Calculated properties

* WSe₂, nanosheet: PBE ionization potential 5.2 eV
* ScAsSe2Te, sheet: LDA (remark: doubtful) ionization potential 6.4 eV
* WSSe, sheet, +0.8% biaxial strain in its plane: HSE06@PBE (remark: doubtful) ionization potential 5.3 eV